Computed values

[rev-vdW-DF2] SnPt2Se6 (P-3m1), +3% uniaxial strain along [0001]: density of states within about 0.2 eV of the Fermi level = 0.149 states/eV per atom